Calculated properties

PBEsol on HSE06 geometries run on quartz (SiO2) (P3221, no. 154), complex of Zr replacing Si and Hf replacing Si (ZrSi–HfSi), charge -1, spin 1/2, about C1 symmetry, nucleus: O with 1 Si at 1.59 Å and 1 Zr at 1.97 Å, 1.97 Å from the atom with the most spin (remark: a lower, rearranged state exists) finished: ¹⁷O Fermi contact term = -12.2 MHz, anisotropic ¹⁷O hyperfine coupling constant b (A∥ = a + 2b) = -2.09 MHz, ¹⁷O quadrupole coupling constant = -2.42 MHz, net unpaired spin inside the atomic Voronoi polyhedron = 0.022 electrons
r2SCAN on HSE06 geometries run on α-Al2O3 (R-3c, no. 167), complex of Zr replacing Al and Zr replacing Al (ZrAl–ZrAl), charge +1, spin 1/2, about D3 symmetry, nucleus: O with 4 Al at 1.81 to 1.98 Å, 4.49 Å from the atom with the most spin, mean of 6 alike (remark: in a test radical the isotropic part was over 25% off the all-electron value) finished: ¹⁷O Fermi contact term = -1.01 MHz, anisotropic ¹⁷O hyperfine coupling constant b (A∥ = a + 2b) = -0.27 MHz
DFT-HSE06 run on rutile GeO2 (P42/mnm), Sc on Ge's site, charge 0, spin 1/2, about Cs symmetry, nucleus: O with 2 Ge at 1.82 to 1.84 Å and 1 Sc at 2.02 Å, 2.86 Å from the atom with the most spin, mean of 2 alike finished: ¹⁷O Fermi contact term = -3.06 MHz, anisotropic ¹⁷O hyperfine coupling constant b (A∥ = a + 2b) = -3.43 MHz, net unpaired spin inside the atomic Voronoi polyhedron = 0.017 electrons, atomic s spin population ρs (PAW sphere) = 0.001 electrons, PAW-sphere p spin population of the atom = 0.016 electrons
PBEsol on HSE06 geometries run on monoclinic HfO2 (P21/c), La on Hf's site next to Sc on Hf's site, charge -1, spin 1/2, about C1 symmetry, nucleus: O with 1 Sc at 2.04 Å, 1 Hf at 2.07 Å, 1 O at 2.11 Å and 1 La at 2.35 Å, with the most spin (remark: this charge is never the stable one) finished: ¹⁷O Fermi contact term = -40.2 MHz, anisotropic ¹⁷O hyperfine coupling constant b (A∥ = a + 2b) = -68.2 MHz, ¹⁷O quadrupole coupling constant = -6.69 MHz, net unpaired spin inside the atomic Voronoi polyhedron = 0.430 electrons
DFT-HSE06 run on wurtzite ZnO (P63mc), Ni on Zn's site, charge 0, spin 1, about Cs symmetry, nucleus: O with 4 Zn at 1.97 to 1.98 Å, 4.95 Å from the atom with the most spin finished: ¹⁷O Fermi contact term = -0.72 MHz, anisotropic ¹⁷O hyperfine coupling constant b (A∥ = a + 2b) = -0.20 MHz, ¹⁷O quadrupole coupling constant = -0.09 MHz, net unpaired spin inside the atomic Voronoi polyhedron = 0.002 electrons, PAW-sphere p spin population of the atom = 0.001 electrons
DD-PBE0 on HSE06 geometries run on MgO (Fm-3m), Na on Mg's site next to a vacancy of Mg, charge 0, spin 3/2, about Cs symmetry, nucleus: O with 6 Mg at 2.07 to 2.14 Å, 2.8 Å from the atom with the most spin finished: ¹⁷O Fermi contact term = -2.64 MHz, anisotropic ¹⁷O hyperfine coupling constant b (A∥ = a + 2b) = -3.08 MHz, ¹⁷O quadrupole coupling constant = -1.01 MHz, net unpaired spin inside the atomic Voronoi polyhedron = 0.051 electrons
DD-PBE0 on HSE06 geometries run on monoclinic Ga2O3, complex of Li replacing Ga and Al replacing Ga (LiGa–AlGa), charge -1, spin 1/2, on the Ga site with 4 O at a mean 1.84 Å and the Ga site with 6 O at a mean 2.00 Å, about C1 symmetry, nucleus: O with 2 Ga at 2.01 Å and 1 Li at 2.05 Å, with the most spin finished: ¹⁷O Fermi contact term = -48.8 MHz, anisotropic ¹⁷O hyperfine coupling constant b (A∥ = a + 2b) = -135 MHz, ¹⁷O quadrupole coupling constant = -14.8 MHz, net unpaired spin inside the atomic Voronoi polyhedron = 0.924 electrons
DD-PBE0 on HSE06 geometries run on ordered Hf0.5Zr0.5O2 (Pc, no. 7), complex of Al replacing Hf and Al replacing Hf (AlHf–AlHf), polar orthorhombic phase, Hf and Zr in alternate (001) planes, charge -1, spin 1/2, about C1 symmetry, nucleus: O with 1 Al at 1.86 Å, 1 Zr at 2.17 Å and 1 Hf at 2.26 Å, 2.86 Å from the atom with the most spin (remark: this charge is never the stable one) finished: ¹⁷O Fermi contact term = -5.85 MHz, anisotropic ¹⁷O hyperfine coupling constant b (A∥ = a + 2b) = -5.74 MHz, ¹⁷O quadrupole coupling constant = 2.46 MHz, net unpaired spin inside the atomic Voronoi polyhedron = 0.032 electrons
DFT-HSE06 run on monoclinic ZrO2 (P21/c, no. 14), complex of Hf replacing Zr and Al replacing Zr (HfZr–AlZr), charge 0, spin 1/2, about C1 symmetry, nucleus: O with 1 Al at 1.85 Å and 2 Zr at 2.04 to 2.16 Å, 2.68 Å from the atom with the most spin (remark: a lower, rearranged state exists) finished: ¹⁷O Fermi contact term = -5.91 MHz, anisotropic ¹⁷O hyperfine coupling constant b (A∥ = a + 2b) = -5.26 MHz, ¹⁷O quadrupole coupling constant = -1.04 MHz, EFG asymmetry parameter η = 0.40, net unpaired spin inside the atomic Voronoi polyhedron = 0.028 electrons, atomic s spin population ρs (PAW sphere) = 0.001 electrons
PBEsol on HSE06 geometries run on zircon-type HfSiO4, complex of P replacing Si and La replacing Hf (PSi–LaHf), charge +1, spin 1/2, about C2v symmetry, nucleus: O with 1 Si at 1.62 Å, 1 Hf at 2.15 Å and 1 La at 2.43 Å, with the most spin, mean of 2 alike (remark: not a gapped ground state in this method) finished: ¹⁷O Fermi contact term = -3.37 MHz, anisotropic ¹⁷O hyperfine coupling constant b (A∥ = a + 2b) = -11.1 MHz, ¹⁷O quadrupole coupling constant = 2.30 MHz, net unpaired spin inside the atomic Voronoi polyhedron = 0.089 electrons
r2SCAN on HSE06 geometries run on bixbyite Y2O3, complex of N replacing O and F replacing O (NO–FO), charge -1, spin 1/2, about C1 symmetry, nucleus: O with 4 Y at 2.21 to 2.29 Å, 2.25 Å from the atom with the most spin (remark: this charge is never the stable one; in a test radical the isotropic part was over 25% off the all-electron value) finished: ¹⁷O Fermi contact term = -16.5 MHz, anisotropic ¹⁷O hyperfine coupling constant b (A∥ = a + 2b) = -4.02 MHz
PBEsol on HSE06 geometries run on anatase (TiO2), Cr replacing Ti (CrTi), charge +2, spin 1, about Cs symmetry, nucleus: O with 1 Cr at 1.87 Å and 2 Ti at 2.00 to 2.01 Å, 1.87 Å from the atom with the most spin, mean of 2 alike (remark: a lower, rearranged state exists; the ground state is unsure; not a gapped ground state in this method) finished: ¹⁷O Fermi contact term = -3.28 MHz, anisotropic ¹⁷O hyperfine coupling constant b (A∥ = a + 2b) = -6.88 MHz, ¹⁷O quadrupole coupling constant = -2.89 MHz, net unpaired spin inside the atomic Voronoi polyhedron = 0.118 electrons
DD-PBE0 on HSE06 geometries run on tetragonal SrTiO3 (I4/mcm, no. 140), Cr replacing Ti (CrTi), charge +1, spin 1/2, about C1 symmetry, nucleus: O with 1 Ti at 1.83 Å, 1 Cr at 2.11 Å and 4 Sr at 2.70 to 2.77 Å, 2.11 Å from the atom with the most spin (remark: some of the distortion may be the host's own) finished: ¹⁷O Fermi contact term = -1.04 MHz, anisotropic ¹⁷O hyperfine coupling constant b (A∥ = a + 2b) = -1.66 MHz, ¹⁷O quadrupole coupling constant = -1.76 MHz, net unpaired spin inside the atomic Voronoi polyhedron = 0.008 electrons
DFT-HSE06 run on zircon-type ZrSiO4, complex of N replacing O and F replacing O (NO–FO), charge -1, spin 1/2, about Cs symmetry, nucleus: O with 1 Si at 1.61 Å and 2 Zr at 2.19 to 2.21 Å, 2.21 Å from the atom with the most spin, mean of 2 alike (remark: this charge is never the stable one) finished: ¹⁷O Fermi contact term = 6.01 MHz, anisotropic ¹⁷O hyperfine coupling constant b (A∥ = a + 2b) = -1.88 MHz, net unpaired spin inside the atomic Voronoi polyhedron = 0.041 electrons, atomic s spin population ρs (PAW sphere) = -0.001 electrons, PAW-sphere p spin population of the atom = 0.002 electrons